At the PBE level, TaVS<sub>5</sub> (space group Pm, #6) shows an average first-shell bond length around the S site of 2.341 angstrom.